LAK on r²SCAN geometries predicts that an O atom (bonded to 3 In and 1 Ga; 3.38 Å from the defect) at an O vacancy holding one H (charge -1; as H on metal; the missing O was bonded to 2 Ga and 1 Zn; nearest metals In at 2.0 Å, In at 2.1 Å, In at 2.4 Å, Ga at 2.8 Å and Ga at 3.5 Å) in amorphous InGaZnO4 (remark: such values missed their lab check; a learned potential made the glass; it may ionize in a larger cell; metals trap two of the electrons, and in HSE06 such forms are almost never as stable as charge +1) has a quadrupole coupling C_Q of ¹⁷O of -2.31 MHz.